First-principles data

According to r2SCAN, the (110) surface plane of Ta5Nb4Fe (P4/mmm) (Ta5Nb4Fe-terminated, with Ta5Nb4Fe beneath) has a tensile surface stress averaged over directions of 2.9 N/m.